Calculations on a surface Hf atom (bonded to 6 O, and to N of the adsorbate; 1.8 Å below the adsorbate-free surface's top heavy atom) beside the adsorbed product of the step O-Hf(NMe2)3* → O-HfH(NMe2)2* + MeN=CH2 (earlier: Hf(NMe2)4 binds at O-H and loses NMe2 as HNMe2) on hydroxylated (-111) face of monoclinic-phase HfO<sub>2</sub> bearing 2.3 terminal and 2.3 bridging OH groups per square nanometer (coverage 0.76 per nm²) with r2SCAN on r2SCAN+rVV10 geometries (remark: the product may have lower forms) yield a ground-state partial charge on Hf from Bader analysis of 2.64 e and a q<sub>Bader</sub>(Hf) with the core hole (hole charge included) of 2.76 e.